Computed values

1. rock-salt MgSe (space group Fm-3m), +5.4% shear strain between [110] and [001]: GLLB-SC calculated band gap E_g 3.5 eV [experimental value: unstrained MgSe (zincblende, F-43m): band gap 4.0 eV]
2. MgAg2TiSe4 (space group I-4), +2.25% shear strain between [110] and [001]: LDA calculated band gap E_g 1.0 eV
3. gamma′-GaSe (space group R-3m), -3% biaxial strain in the (0001) plane: HSE06+D3 calculated band gap E_g 2.3 eV [experimental value: unstrained GaSe (phase not stated): band gap 2.0 eV]
4. ordered Sn0.125Ge0.125Si0.75 (space group Pmm2, orthorhombic), external pressure of 2 GPa: HSE06 calculated band gap E_g 0.7 eV
5. Ga2AlP2N (space group Cm, monoclinic): GW (G₀W₀@HSE06) calculated band gap E_g 1.7 eV
6. SrPdRuGe2 (space group F222, orthorhombic): optB86b-vdW calculated band gap E_g 0.0 eV
7. V3S5Se (space group Cm, monoclinic): HSE06 calculated band gap E_g 0.0 eV
8. Co4AlIn2Ge (space group Pmmm, orthorhombic), +3% biaxial strain parallel to (001): r²SCAN+rVV10 calculated band gap E_g 0.0 eV
9. Ba2Cu (space group P-3m1, trigonal): HISS+SOC calculated band gap E_g 0.0 eV
10. ordered Mg0.5Zn0.5S0.5Se0.5 (space group R3m, rhombohedral), -0.8% biaxial strain parallel to (10-10): SCAN calculated band gap E_g 2.5 eV
11. Pt3Rh (space group Pm-3m): TASK calculated band gap E_g 0.0 eV
12. Y2S3 (space group P-3m1, trigonal): LC-ωPBE calculated band gap E_g 7.4 eV [experimental value: Y2S3 (monoclinic, P21/m): band gap 2.58 eV]